DFT results

compound & space group & theory & result \\
\hline
Ca2Mg3Y & P4/mmm & DFT-r2SCAN & permittivity at 633 nm (ε1) -5.4; permittivity at 633 nm (ε2) 10 \\
Au3Ni2Ti3 & P-62m & DFT-r2SCAN & states at the Fermi level 0.65 per eV per atom \\
BRbSe3Tl2 & P21/m & r2SCAN+rVV10 & nearest neighbours (B–Se) 1.95 Å; nearest neighbours (Tl–Se) 3.13 Å; nearest neighbours (Rb–B) 3.26 Å \\
LaPu2Rb3Se6 & C2/m & r2SCAN+rVV10 & magnetisation 0.30 T \\
Ag2Br8Sn3 & C2/m & r2SCAN+rVV10 & field gradient Vzz (Ag) 9.89 ×10²¹ V/m²; field gradient's asymmetry (Ag) 0.09 \\
AuCuNiZn & Pmmm & DFT-r2SCAN & plasma frequency 5.36 eV; rms Fermi velocity 7.75 ×10⁵ m/s; resistivity times mean free path 14.1 ×10⁻¹⁶ Ω m²; lowest plasma frequency 4.12 eV; highest plasma frequency 6.07 eV; resistivity times mean free path along best axis 10.9 ×10⁻¹⁶ Ω m² \\
Mg5AgZn4 & P4/mmm & DFT-r2SCAN & unscreened plasma energy of free electrons 7.67 eV; least unscreened plasma energy over polarisations 6.85 eV; lowest plasmon 11.12 eV; plasmonic quality −ε1/ε2 at 633 nm 2.8; sunlight absorbed by an opaque piece 14 %; daylight through a 10 nm film 22 % \\
La3Ag & Imm2 & DFT-r2SCAN & shear modulus 13.3 GPa; Young's modulus 35.3 GPa; Poisson ratio 0.33; density 6.79 g/cm³; hydrostatic bulk modulus 34.2 GPa; universal anisotropy index 0.51 \\
GdO12Ta4 & Pm & DFT-r2SCAN & magnetisation 0.40 T \\
AuBi2Pd9 & P4/mmm & DFT-r2SCAN & interband ε2 (0.5 eV) 61; interband ε2 (0.75 eV) 58; interband ε2 (1 eV) 72; interband ε2 (1.25 eV) 58; interband ε2 (1.5 eV) 44; interband ε2 (2 eV) 29 \\
Br10RbRe3 & C2/m & r2SCAN+rVV10 & field gradient Vzz (Rb) 3.39 ×10²¹ V/m²; field gradient's asymmetry (Rb) 0.20; quadrupole coupling size (Rb) 11.0 MHz; highest NQR line (Rb) 5.52 MHz \\
skutterudite Sn3Ir2S3 & R-3 & DFT-r2SCAN & distance to the next valence band 0.62 eV \\
CoFe6Si & P4/mmm & DFT-r2SCAN & net moment 2.12 μB/atom \\
Nb3Ge2 & P4/mbm & DFT-r2SCAN & nearest neighbours (Ge–Ge) 2.57 Å; nearest neighbours (Nb–Ge) 2.62 Å \\
Al2O8PbSi2 & C2/c & DFT-r2SCAN & mean electron mass 1.10 m_e \\
Sc2Ni4Zn5 & Fmmm & DFT-r2SCAN & wavelength (dip in reflectance) 620 nm; reflectance (dip in reflectance) 51 % \\